Cs$_{2}$P$_{4}$S$_{11}$ in C2 was studied in DFT (r2SCAN), where its ρ equals 2.59 g/cc, its energy relative to competing phases equals 9 meV per atom and its cohesive energy (E$_{coh}$) equals 3.37 eV/atom.

YMgB4 in Cmmm was studied in DFT (r2SCAN), where its ρ equals 4.01 g/cc, its energy relative to competing phases equals 87 meV per atom, its cohesive energy (E$_{coh}$) equals 5.56 eV/atom and its electronic DOS g(E$_{F}$) equals 0.13 per eV per atom.

Within DFT (r2SCAN), CsPCl$_{6}$ in R$\bar{3}$m is found to have a ρ of 2.71 g/cc.

Nb$_{2}$SnB in P6$_{3}$/mmc was studied in DFT (r2SCAN), where its ρ equals 7.98 g/cc, its energy relative to competing phases equals 29 meV per atom, its cohesive energy (E$_{coh}$) equals 6.06 eV/atom and its electronic DOS g(E$_{F}$) equals 0.51 per eV per atom.

Within rev-vdW-DF2, Zr$_{3}$AlN in Cmcm is found to have a ρ of 6.03 g/cc, an energy relative to competing phases of -36 meV per atom and an electronic DOS g(E$_{F}$) of 0.62 per eV per atom.

Within DFT (r2SCAN), Cs$_{3}$LaF$_{6}$ in Fm$\bar{3}$m is found to have a ρ of 4.04 g/cc, an energy relative to competing phases of 84 meV per atom and a cohesive energy (E$_{coh}$) of 4.58 eV/atom.

Within DFT (r2SCAN), potassium tantalum oxide in Pm$\bar{3}$m is found to have a ρ of 7.01 g/cc, an energy relative to competing phases of -97 meV per atom and a cohesive energy (E$_{coh}$) of 6.39 eV/atom. Measurements on it find a density of 7.022 g/cm³ (cubic perovskite, calculated from crystal structure).

Within DFT (r2SCAN), Cr$_{2}$MnB$_{4}$ in Immm is found to have a ρ of 5.86 g/cc, an energy relative to competing phases of 76 meV per atom, a cohesive energy (E$_{coh}$) of 5.33 eV/atom and an electronic DOS g(E$_{F}$) of 0.41 per eV per atom.

Within r²SCAN+U, MnAu(SO4)2 in P-1 is found to have a ρ of 4.57 g/cc and an energy relative to competing phases of 31 meV per atom.

Within r²SCAN+U, Sr2CoRuO6 in C2/m is found to have a ρ of 5.98 g/cc and an energy relative to competing phases of -4 meV per atom.

Ca$_{2}$TiTaO$_{6}$ in P2$_{1}$/m was studied in r²SCAN+U, where its ρ equals 5.64 g/cc and its energy relative to competing phases equals -17 meV per atom.

Y2RhIr4AlB2 in P4/mbm was studied in DFT (r2SCAN), where its ρ equals 12.86 g/cc, its energy relative to competing phases equals 24 meV per atom, its cohesive energy (E$_{coh}$) equals 6.71 eV/atom and its electronic DOS g(E$_{F}$) equals 0.19 per eV per atom.